Computed values

DFT-r2SCAN predicts that cubic MnCoNiGe [F4̄3m] has an elastic tensor component C11 of 244 GPa, an elastic tensor component C12 of 142 GPa and an elastic tensor component C44 of 119 GPa.
DFT-r2SCAN gives VMn2Al5 [I4/mmm] an elastic tensor component C11 of 205 GPa, an elastic tensor component C12 of 66.0 GPa, an elastic tensor component C13 of 59.3 GPa, an elastic tensor component C33 of 199 GPa, an elastic tensor component C44 of 113 GPa and an elastic tensor component C66 of 126 GPa.
DFT-r2SCAN gives Mn2CoZnN [P4/mmm] an elastic tensor component C11 of 311 GPa, an elastic tensor component C12 of 76.6 GPa, an elastic tensor component C13 of 95.9 GPa, an elastic tensor component C33 of 293 GPa, an elastic tensor component C44 of 75.8 GPa and an elastic tensor component C66 of 80.9 GPa.
r2SCAN+rVV10 gives rhombohedral RbTbS₂ [R3̄m] an elastic tensor component C11 of 95.6 GPa, an elastic tensor component C12 of 25.8 GPa, an elastic tensor component C13 of 28.1 GPa, an elastic tensor component C33 of 85.6 GPa, an elastic tensor component C44 of 30.5 GPa and an elastic tensor component C14 of 11.6 GPa.
r2SCAN+rVV10 gives ScSe5 [Cmcm] an elastic tensor component C44 of 3.4 GPa, an elastic tensor component C55 of 3.1 GPa and an elastic tensor component C66 of 5.2 GPa.
DFT-r2SCAN gives MgSc2O4 [Fd-3m] an elastic tensor component C11 of 236 GPa, an elastic tensor component C12 of 116 GPa and an elastic tensor component C44 of 98.5 GPa.
DFT-r2SCAN gives tetragonal VNi₉Ge₂ [P4/mmm] an elastic tensor component C11 of 323 GPa, an elastic tensor component C12 of 169 GPa, an elastic tensor component C13 of 175 GPa, an elastic tensor component C33 of 310 GPa, an elastic tensor component C44 of 123 GPa and an elastic tensor component C66 of 127 GPa.
DFT-r2SCAN gives monoclinic SrCa₃Hf₄O₁₂ [Pm] an elastic tensor component C44 of 101 GPa, an elastic tensor component C55 of 108 GPa, an elastic tensor component C66 of 90.9 GPa, an elastic tensor component C15 of 4.7 GPa, an elastic tensor component C25 of 0.7 GPa and an elastic tensor component C35 of 2.9 GPa.
DFT-r2SCAN gives cubic YCu₄Sn [F4̄3m] (remark: elastically unstable) an elastic tensor component C11 of 68.8 GPa, an elastic tensor component C12 of 126 GPa and an elastic tensor component C44 of 34.1 GPa.
r2SCAN+rVV10 gives monoclinic SrPdPtBi₂ [P2₁/m] an elastic tensor component C11 of 108 GPa, an elastic tensor component C12 of 61.8 GPa, an elastic tensor component C13 of 73.9 GPa, an elastic tensor component C22 of 104 GPa, an elastic tensor component C23 of 68.4 GPa and an elastic tensor component C33 of 106 GPa.
DFT-r2SCAN gives Y2Ir2Sn [Immm] an elastic tensor component C11 of 216 GPa, an elastic tensor component C12 of 112 GPa, an elastic tensor component C13 of 96.9 GPa, an elastic tensor component C22 of 253 GPa, an elastic tensor component C23 of 59.8 GPa and an elastic tensor component C33 of 174 GPa.
DFT-r2SCAN gives AuSc5Se4 [I4/m] an elastic tensor component C11 of 163 GPa, an elastic tensor component C12 of 48.8 GPa, an elastic tensor component C13 of 31.0 GPa, an elastic tensor component C33 of 198 GPa, an elastic tensor component C44 of 35.0 GPa and an elastic tensor component C66 of 47.6 GPa.
DFT-r2SCAN gives monoclinic Rh₂Al₈Si [C2/m] an elastic tensor component C11 of 235 GPa, an elastic tensor component C12 of 85.1 GPa, an elastic tensor component C13 of 68.1 GPa, an elastic tensor component C22 of 170 GPa, an elastic tensor component C23 of 84.0 GPa and an elastic tensor component C33 of 265 GPa.
DFT-r2SCAN predicts that rhombohedral Ni₄As₃Se₅ [R3] has an elastic tensor component C11 of 158 GPa, an elastic tensor component C12 of 53.1 GPa, an elastic tensor component C13 of 57.8 GPa, an elastic tensor component C33 of 156 GPa, an elastic tensor component C44 of 59.4 GPa and an elastic tensor component C14 of 1.8 GPa.
DFT-r2SCAN predicts that hexagonal SrAgGa [P6̄m2] has an elastic tensor component C11 of 83.0 GPa, an elastic tensor component C12 of 46.0 GPa, an elastic tensor component C13 of 32.1 GPa, an elastic tensor component C33 of 43.1 GPa and an elastic tensor component C44 of 24.7 GPa.
DFT-r2SCAN predicts that monoclinic Ba₈ZnSn₂ [C2/m] has an elastic tensor component C44 of 12.7 GPa, an elastic tensor component C55 of 7.1 GPa, an elastic tensor component C66 of 13.5 GPa, an elastic tensor component C15 of -2.3 GPa, an elastic tensor component C25 of -0.5 GPa and an elastic tensor component C35 of -1.2 GPa.
DFT-r2SCAN gives Sr3Ni4Ir2 [C2/m] an elastic tensor component C11 of 124 GPa, an elastic tensor component C12 of 35.1 GPa, an elastic tensor component C13 of 37.8 GPa, an elastic tensor component C22 of 222 GPa, an elastic tensor component C23 of 56.0 GPa and an elastic tensor component C33 of 114 GPa.
DFT-r2SCAN gives triclinic CeFeSi₂ [P1̄] an elastic tensor component C24 of 4.7 GPa, an elastic tensor component C25 of 0.6 GPa, an elastic tensor component C26 of 1.0 GPa, an elastic tensor component C34 of 21.6 GPa, an elastic tensor component C35 of -0.9 GPa and an elastic tensor component C36 of 0.6 GPa.
DFT-r2SCAN gives MnNi6Rh2 [C2/m] an elastic tensor component C44 of 144 GPa, an elastic tensor component C55 of 120 GPa, an elastic tensor component C66 of 138 GPa, an elastic tensor component C15 of -3.8 GPa, an elastic tensor component C25 of -0.7 GPa and an elastic tensor component C35 of -0.7 GPa.
DFT-r2SCAN predicts that LaNiIn2 [Cmcm] has an elastic tensor component C11 of 119 GPa, an elastic tensor component C12 of 59.9 GPa, an elastic tensor component C13 of 77.6 GPa, an elastic tensor component C22 of 79.7 GPa, an elastic tensor component C23 of 47.8 GPa and an elastic tensor component C33 of 110 GPa.
DFT-r2SCAN predicts that DyNi2Si2 [I4/mmm] has an elastic tensor component C11 of 255 GPa, an elastic tensor component C12 of 76.0 GPa, an elastic tensor component C13 of 108 GPa, an elastic tensor component C33 of 242 GPa, an elastic tensor component C44 of 91.9 GPa and an elastic tensor component C66 of 61.0 GPa.
DFT-r2SCAN gives monoclinic BaO₂ [C2/c] an elastic tensor component C44 of 33.4 GPa, an elastic tensor component C55 of 33.1 GPa, an elastic tensor component C66 of 39.1 GPa, an elastic tensor component C15 of -14.7 GPa, an elastic tensor component C25 of 0.3 GPa and an elastic tensor component C35 of -7.1 GPa.
r2SCAN+rVV10 predicts that rhombohedral C₈H₁₀CuNS [R3] has an elastic tensor component C11 of 20.2 GPa, an elastic tensor component C12 of 7.5 GPa, an elastic tensor component C13 of 9.2 GPa, an elastic tensor component C33 of 16.1 GPa, an elastic tensor component C44 of 7.0 GPa and an elastic tensor component C14 of -2.6 GPa.
r2SCAN+rVV10 gives monoclinic PdGeO₄ [C2/m] an elastic tensor component C46 of -19.7 GPa.